Cs2ScInF6 (Fm-3m), (110) surface, 10.0 Å film; PBE; electron affinity 2.3 eV
Hg2SeTe (Pmc21), (110) surface, 3.9 Å film; HSEsol; electron affinity 4.1 eV
Hf2SnS6, neutral hafnium vacancy (VHf) in a sheet, calculated in a cell of 27 atoms; RPBE (remark: doubtful); electron affinity 5.0 eV
SnPb2S3 (I4/mmm), (110) surface, 6.0 Å film; HSE06@PBE; electron affinity 2.8 eV